DFT results

We ran r2SCAN-L on a neutral strontium-on-lithium antisite in cubic Li₃SrNb₄O₁₂ (Im-3, no. 204) (40 atoms/cell) and found that its density of states within about 0.4 eV of the Fermi level is 0.185 states/eV per atom. When orthorhombic Cr₃CN (Cmcm, no. 63) is calculated with PBEsol, the density of states within about 0.4 eV of the Fermi level is 0.853 states/eV per atom. We ran HSE06 on a neutral rhodium-on-magnesium antisite in trigonal Mg₃Y₃RhCuZn (P3, no. 143) (27 atoms/cell) and found that its density of states within about 0.4 eV of the Fermi level is 0.618 states/eV per atom. We ran mTASK on rhombohedral AlSnS₂ (R-3m, no. 166) and found that its density of states within about 0.4 eV of the Fermi level is 0.145 states/eV per atom. We ran PBEsol on neutral boron at an interstitial site in monoclinic TaWSi₄ (C2/m, no. 12) (36 atoms/cell) and found that its density of states within about 0.4 eV of the Fermi level is 0.214 states/eV per atom. We ran PBEsol on a neutral Fe vacancy in Hf5Fe2Au (I4/mcm) (32-atom cell) and found that its density of states within about 0.4 eV of the Fermi level is 0.966 states/eV per atom. We ran TPSS on a silicon substitutional (12-fold site) in A15 tungsten (1 of 32 replaced) and found that its density of states within about 0.4 eV of the Fermi level is 0.489 states/eV per atom. We ran r2SCAN on rhombohedral Hf₃Zr₂CN₄ (R3m, no. 160) and found that its density of states within about 0.4 eV of the Fermi level is 0.276 states/eV per atom.